Simulation summary

When TiGe (titanium germanide) (Pnma, orthorhombic) (on the lattice of ZrGe) is calculated with v2-sregTM, the density of states N(E) averaged over approximately EF ± 0.2 eV is 0.458 states/eV per atom.

We ran r2SCAN+SOC on BiAlScLiO6 (R3, rhombohedral) (-1.5% uniaxial strain along [1-100]) and found that its total energy per atom referenced to zero strain is 1.520 meV atom⁻¹ and its tension-positive uniaxial stress is -2.978 GPa.

When V2Co3 (I4/mmm) is calculated with r²SCAN, the ρ is 8.097 g/cm3, the ⟨dNN⟩ is 2.464 Å, the cell parameter a is 2.535 Å, the c-axis length is 17.79 Å and the mean distance d_avg of the 12 nearest atoms from the Co site is 2.516 Å.

We ran LDA on GaAl3N2AsP (Cm, monoclinic) and found that its density of states N(E) averaged over approximately EF ± 0.4 eV is 0.157 states/eV per atom.